{"formula": "reaction Ru(Me-amd)2(CO)2* + O* → Ru(CH3NC(CH3)NCH2)(Me-amd)(CO)2* + OH* on Ru(0001) precovered with 7.5 O per nm²", "case": "1.59 nm² cell, Me-amd: N,N'-dimethylacetamidinate", "xc": "optB88-vdW//rev-vdW-DF2", "remark": "the same calculation in rev-vdW-DF2 missed its lab check on clean surfaces' barriers", "activation energy relative to the separately adsorbed reactants [eV]": 1.71}
{"formula": "elementary step CHCHCHCHCHCH* + O* → CHCHCHCCHCH* + OH* on Rh(100)", "xc": "r2SCAN+rVV10//rev-vdW-DF2", "remark": "the same calculation in rev-vdW-DF2 missed its lab check", "activation energy relative to the separately adsorbed reactants [eV]": 1.69}
{"formula": "Hf(NH)F₄* + H* → Hf(NH)F₃* + HF* on HfN(100) (Hf/N termination)", "xc": "r2SCAN+rVV10//rev-vdW-DF2", "remark": "the same calculation in rev-vdW-DF2 missed its lab check; freeing the products takes more than this barrier; only an estimate, as no saddle converged; a reactant or product has no intact minimum", "activation energy relative to the separately adsorbed reactants [eV]": 3.41}
{"formula": "surface reaction HfF₄* + SiCl₃* → HfF₃* + SiCl₃F* on the Si-terminated HfSi(210) surface (axes b < c < a)", "xc": "RPBE//rev-vdW-DF2", "remark": "further bonds break past the saddle; the top lies below the separated reactants or products", "activation energy relative to the separately adsorbed reactants [eV]": 1.58}
{"formula": "*Zr(CH₃)F₃ + *H → *ZrF₃ + *CH₄ on ZrAl₃(110) (D0₂₃, Al-terminated)", "xc": "rev-vdW-DF2", "remark": "this method missed its lab check; the saddle is only one stage's, and another may be higher; DFT didn't follow the whole path", "activation energy relative to the separately adsorbed reactants [eV]": 0.91}
{"formula": "surface reaction SiF_ads + H_ads → HF_ads + Si_ads on Ir(100)", "xc": "optB88-vdW//rev-vdW-DF2", "remark": "the same calculation in rev-vdW-DF2 missed its lab check", "activation energy relative to the separately adsorbed reactants [eV]": 2.30}
{"formula": "the reaction Si2H6* + Br* → SiH3SiH2* + HBr* on Si-terminated tetragonal MoSi2(112) precovered with 6.5 Br per nm²", "case": "1.24 nm² cell", "xc": "optB88-vdW//rev-vdW-DF2", "remark": "the same calculation in rev-vdW-DF2 missed its lab check on clean surfaces' barriers; the surface itself rearranges; the layer has a lower arrangement that the search missed; the barrier may be too high, as the path starts above the reactants' lowest state; the layer rearranges into a higher form than its reference, and a lower one may exist", "activation energy relative to the separately adsorbed reactants [eV]": 2.34}